clean (001) face of HfO2 in the monoclinic phase, surface Hf atom (bonded to 6 O, and to O of the adsorbate; 1.1 Å below the adsorbate-free surface's top heavy atom) beside intact adsorbed acetylacetone (enol), adsorbed at a surface density of 0.95 × 10¹⁴ per cm² by r2SCAN+rVV10 (remark: the surface is metastable, as it has a lower form; at best metastable, as a reacted form is lower; a bond of the surface opens) -> distance from Hf to its nearest bonded O neighbour 1.99 angstrom, d_max(Hf–O) 2.33 angstrom, hafnium–oxygen bond distance to the adsorbate 2.31 angstrom